Calculations on C2TaW2 (R-3m, no. 166) with MACE-MPA-0 (machine-learned potential) yield a bulk modulus K of 341 GPa.
With MACE-MPA-0 (machine-learned potential), we obtain for Sc4ZrCd5 (P4/mmm) a bulk modulus K of 72 GPa.
With HSEsol+SOC, we obtain for Tl3ClBr2 (P-3m1) a bulk modulus K of 22 GPa.
With MACE-MPA-0 (machine-learned potential), we obtain for AgMg6Pt2 (P-3m1, no. 164) a bulk modulus K of 70 GPa.
With PET-OMAD-S (machine-learned potential), we obtain for CdCu7 (Fm-3m, no. 225) (using the Cu7In cell parameters) a bulk modulus K of 129 GPa.
Calculations on KLaSeTe (R3m, no. 160) (using the LaTlSeTe cell parameters) with PBEsol yield a bulk modulus K of 35 GPa.
Calculations on As2B5N3 (Cm, no. 8) with MACE-MPA-0 (machine-learned potential) (remark: doubtful: it relaxed to a cell whose proportions differ from the given one's by over 8%) yield a bulk modulus K of 203 GPa.
Calculations on W2RuAl3 (R-3m) with SevenNet-0 (machine-learned potential) yield a bulk modulus K of 194 GPa.
With PBEsol, we obtain for Si4V (Im-3m, no. 229) a bulk modulus K of 130 GPa.
Calculations on AlMnNi5 (P4/mmm, no. 123) with r2SCAN (remark: not the ground state; doubtful) yield a bulk modulus K of 154 GPa.
With HSE06, we obtain for ZrPdGe (P-6m2) a bulk modulus K of 156 GPa.
With PBEsol, we obtain for CaLiSb2 (I4/mmm, no. 139) a bulk modulus K of 39 GPa.
Calculations on Ti2FeCu9 (P4/mmm) with EAM (force field) yield a bulk modulus K of 59 GPa.
With PET-MAD-S 1.6 (machine-learned potential), we obtain for H7Na3Si (P4/mbm, no. 127) a bulk modulus K of 27 GPa.
Calculations on B2Ti (P6/mmm, no. 191) (using the CrB2 cell parameters) with HSE06 yield a bulk modulus K of 335 GPa. Measurements on unstrained B2Ti (P6/mmm) find a bulk modulus of 244 GPa.
With SevenNet-l3i5 (machine-learned potential), we obtain for ClHOSr (C2/m, no. 12) a bulk modulus K of 28 GPa.
With MACE-MPA-0 (machine-learned potential), we obtain for Fe2Ni9Pt (P4/mmm, no. 123) a bulk modulus K of 212 GPa.
Calculations on Hf4MoN6Nb (Amm2, no. 38) with PET-OMat-S (machine-learned potential) yield a bulk modulus K of 275 GPa.
Calculations on LuRbTe2 (P63/mmc, no. 194) with r2SCAN yield a bulk modulus K of 31 GPa.
With r2SCAN, we obtain for Ta2RuGe2 (P4/mbm) (on the lattice of Hf2RuGe2) a bulk modulus K of 148 GPa.
With HSE06, we obtain for CoMn (P4/mmm, no. 123) (remark: doubtful: the cells may be in different spin or electronic states, so their differences needn't come from the stated change) a bulk modulus K of 90 GPa.
With r2SCAN, we obtain for TiNb4 (C2/m) a bulk modulus K of 162 GPa.
With HSE06, we obtain for Al2B6Li (P6/mmm, no. 191) a bulk modulus K of 184 GPa.
Calculations on Cl4CsIn2Tl (P2/m, no. 10) (using the RbTlIn2Cl4 cell parameters) with PBEsol yield a bulk modulus K of 26 GPa.